r²SCAN, from the Fermi surface gives orthorhombic LiAu2Sb (Pmmn) a mean intraband plasma frequency of 3.71 eV.
r2SCAN gives tetragonal Mn3Co4Ge (I4/mmm) a heat of formation of -0.19 eV/atom.